orthorhombic Ti₂CdO₅ (Cmcm) was studied in r2SCAN+rVV10, where its net magnetic moment equals 0.00 μB/atom.
NASICON lithium titanium phosphate was studied in DD-r2SCANH, where its computed band gap equals 5.71 eV.
Within r²SCAN, orthorhombic TlKTe₃ (Imm2) is found to have an electronic permittivity of 14.33.
orthorhombic TiTl₂O₃ (Cmcm) was studied in r2SCAN+rVV10, where its volume equals 16.6 Å³/atom.
Within r²SCAN, monoclinic Th₂As₂O (P2₁/c) is found to have a bulk modulus of 99 GPa.
In the lab, MnTiO3 (R-3) shows an ordered moment of 4.55 μB (trigonal, for Mn, 4.2 K). Within r2SCAN+U, pyrophanite (manganese titanate) (R3̄) is found to have a largest atomic moment of 4.15 μB, a magnetisation of 0.00 T and a lead of parallel spins over the best other order of -28.5 meV per magnetic atom.
Within r²SCAN, olivine-type Mg2SiS4 (Pnma) is found to have a net magnetic moment of 0.00 μB/atom.
orthorhombic BaH₂SI₂ (Pnma) was studied in r2SCAN+rVV10, where its volume equals 27.9 Å³/atom.